Q: What does r2SCAN meta-GGA give for intermetallic Pd9Al2In [Immm] (remark: doubtful: the cell and its end members may not have kept one structure)?
A: The ΔH_mix relative to Pd3In (I4/mmm) and Pd3Al (I4/mmm) is 3.333 meV/atom.